Within PBE, ReMoO$_{6}$ (rhenium molybdenum oxide) (P2$_{1}$/m, monoclinic) is found to have a calculated density of 5.670 g/cm3, an average nearest-neighbor distance of 1.846 Å, a lattice parameter a of 6.601 Å, a unit cell dimension b of 5.364 Å, a c-axis length of 6.602 Å and a lattice angle β of the conventional cell of 108.7 °.
Cu (Fm-3m) was studied in r²SCAN, where its calculated density equals 9.187 g/cm3, its average nearest-neighbor distance equals 2.533 Å, its lattice parameter a equals 3.582 Å and its shortest Cu nearest-neighbor distance equals 2.533 Å. Experimentally, Cu (Fm-3m) has a density of 8.93 g/cm³ (fcc) and a = 3.608 Å.